At the DFT (r2SCAN) level, YW4B (Pmmn) (remark: the magnetic order is undecided) shows a largest local moment of 0.07 Bohr magnetons, a μ_0M_s of 0.01 T and a magnitude of the spin polarisation P at the Fermi energy of 2 %.
At the r²SCAN+U level, tetragonal CuCd4O5 (I4/m, tetragonal) shows an incompressibility of 150 GPa.